First-principles data

Q: What does the study of adsorption in BEEF-vdW (on RPBE's structures) give for a (11$\bar{2}$0)-oriented surface of Pd$_{3}$Au$_{3}$Zn$_{2}$Al$_{4}$ (P$\bar{3}$m1) (slab: large)?
A: The spread of the adsorption energy of H over BEEF-vdW's ensemble is 0.08 eV, the spread of the adsorption energy of CO over BEEF-vdW's ensemble is 0.12 eV and the spread of the adsorption energy of H less that of CO over BEEF-vdW's ensemble is 0.06 eV.

Q: What does r2SCAN give for Si29Te (I-4)?
A: The formation energy is 0.1 eV per atom.